DFT results

## initially bare NiAl(110), after adsorbing 13.0 O per nm², removal of one surface atom as AlO(g), 0.92 nm² cell
rev-vdW-DF2//r²SCAN+rVV10 results
remark: not checked against measurements; a rebuilt layer, which a real surface needn't reach; an upper bound; r2SCAN+rVV10's magnetism here may be an artefact
energy of removal at the most favourable site found, using surface ligands where any are needed: 6.95 eV

## 4H polytype of SiC (P6₃mc) in which tellurium occupies 1.56% of the silicon sites (7.6×10²⁰ dopants per cm³), periodically repeated neutral dopants, h site coordinated by 4 C, r2SCAN lattice constants of the pristine host, site symmetry 3m, no SOC
HSE06 on r²SCAN geometries results
remark: not checked against measurements; another form is close in energy, and other methods may prefer it
calculated mean energy of the Te p level in the gap (above the valence band edge): 2.12 eV
calculated bottom of the Te p level in the gap (above the valence band edge): 2.12 eV
calculated top of the Te p level in the gap (above the valence band edge): 2.12 eV
occupancy of the Te p level in the band gap: 100 %
share on Te of the Te p level in the gap: 34 %

## gas-phase dissociative electron attachment e⁻ + MoOCl(OEt) → MoOCl + OEt⁻
PBE0-D3(BJ)//ωB97X-D3(BJ) results
remark: not checked against measurements
0 K thermochemical limit for the reaction: 2.51 eV

## the reaction CH2NH2* → CHNH2* + H* on Co(0001)
rev-vdW-DF2 results
remark: this method missed its lab check
activation energy from the adsorbed reactant: 0.54 eV

## the reaction SiFI* → SiI* + F* on Si-terminated NiSi2(111)
harmonic transition-state theory on r²SCAN+rVV10//rev-vdW-DF2 results
remark: the same calculation in rev-vdW-DF2 missed its lab check on barriers; only an estimate, as no saddle converged
lg(k_fwd/s⁻¹) at 200 °C: 6.4
lg(k_fwd/s⁻¹) at 300 °C: 7.5
lg(k_fwd/s⁻¹) at 400 °C: 8.3
log10 of the backward rate constant in site⁻¹ s⁻¹ at 300 °C and unit coverages: 3.6

## monoclinic hafnium(IV) oxide (P21/c), H interstitial next to F replacing O, charge +1, spin 1/2, on the O site with 3 Hf at a mean 2.08 Å, about C1 symmetry, nucleus: Hf with 7 O at 2.05 to 2.27 Å, 5.66 Å from the atom with the most spin
DD-PBE0 on HSE06 geometries results
remark: hardly checked against measurements for such a metal; this charge is never the stable one; the orbital term is left out, and may be large; the isotropic part lacks core polarization
isotropic hyperfine coupling constant of ¹⁷⁷Hf: 16.6 MHz
¹⁷⁷Hf anisotropic hyperfine parameter b (A∥ = a + 2b): -0.41 MHz

## Ru_2 cluster on a 1T-PtSe2 monolayer, not reacted with the substrate
r²SCAN+rVV10 results
remark: this method missed its lab check; rests on an intact structure that is metastable against reacting with the surface; its magnetic state differs between methods
energy of the heaped or upright form less the flat-lying form: 0.53 eV

## defect complex of an oxygen vacancy and an added nitrogen atom near the a-Al2O3/a-InGaZnO4 heterointerface, 0.6 Å into the a-Al2O3 from interface 1
HSE06 hybrid DFT results
remark: one site in one model; a lower electronic state wasn't relaxed; includes a wider rearrangement of the stack; this method missed its lab check
+3/+2 CTL referenced to the VBM of amorphous InGaZnO4: 1.44 eV

## near-interface V_O in a Hf0.5Zr0.5O2/SiO2/Si(001) heterostructure, 3.7 Å into the amorphous Hf0.5Zr0.5O2 from interface 3, the second interface of SiO2 with Hf0.5Zr0.5O2, at a site bonded to 2 Hf + 1 Zr
TASK results
remark: one site in one model; a metastable level in HSE06; not converged with the cell's size; the same calculation in HSE06 missed its lab check
Et − Ev (+1/0), Si: 0.43 eV

## gas-phase negative ion formation via e⁻ + ZnI2 → ZnI + I⁻
ωB97M-V//ωB97X-D3(BJ) results
remark: not checked against measurements
0 K thermochemical limit for the reaction: 0.20 eV

## Si0.5Ge0.5(100)-(2×1) surface with one H on each dimer atom, after F has replaced 3.3 H per nm², removal of one surface atom as SiF(g), 1.23 nm² surface cell
rev-vdW-DF2//r²SCAN+rVV10 results
remark: not checked against measurements; an upper bound; one random arrangement of the alloy
energy of removal at the most favourable site found, using surface ligands where any are needed: 5.04 eV

## individual F atom on a defect-free, free-standing trigonal prismatic (1H) WS2 monolayer, as landed
r²SCAN+rVV10 results
remark: within the noise
guest harmonic frequency ω (mode 2 in descending order, sheet held rigid): 82 1/cm
harmonic frequency of the adsorbate's 3rd highest mode (substrate held fixed): 62 1/cm

## α-cristobalite-type SiO2(101) with 4.9 CH3/nm² attached to surface silicon atoms, N atom (in N2O; bonded to N, and to C of the surface) of reacted N2O (turned into CH3N2O (with CH3 from the slab, on Si)), surface concentration Γ = 0.61 nm⁻²
r²SCAN on r²SCAN+rVV10 geometries results
remark: other products may be lower; less sure, as electrons probably drifted into a level that the hole pulls down
net Bader charge of the core-ionized nitrogen atom, core-hole charge included: -0.67 e
Bader electron gain ΔN of the adsorbate in response to core ionization (overestimates the transferred charge): 0.44

## amorphous In-Ga-Zn-O (In:Ga:Zn = 1:3:2), O atom (bonded to 2 Ga and 2 Zn; 2.97 Å from the defect) at an O vacancy holding one H (charge +1; as H on metal; the missing O was bonded to 1 In, 1 Ga and 2 Zn; nearest metals Ga at 1.8 Å, Zn at 1.9 Å, In at 2.4 Å, Zn at 2.6 Å and Ga at 3.6 Å)
r2SCAN meta-GGA results
remark: such values missed their lab check; a learned potential made the glass
¹⁷O quadrupolar coupling constant C_Q: -2.61 MHz
EFG asymmetry parameter η: 0.33

## polar orthorhombic (Pca21) HfO2 with Ce on 18.8% of the cation sites, zero external stress, random alloy modelled by one Hf26Ce6O64 SQS
DFT (PBEsol) results
a-axis lattice constant: 5.279 Å
unit-cell parameter b: 5.106 Å
c lattice parameter: 5.128 Å

## LuNiGa4 (Cmcm), relaxed using the r2SCAN functional, a the shortest axis and b the longest
LAK + Boltzmann transport with a constant mean free path results
remark: not checked against measurements
relative resistivity change in a transverse magnetic field (orbital effect, averaged over three axes, B times mean free path of 100 T nm): 2.5 %
relative resistivity change in a transverse magnetic field (orbital effect, averaged over three axes, B times mean free path of 1000 T nm): 53 %
longitudinal orbital magnetoresistance Δρ/ρ at Bℓ = 100 T nm, averaged over three axes: 1.5 %
longitudinal orbital magnetoresistance Δρ/ρ at Bℓ = 1000 T nm, averaged over three axes: 24 %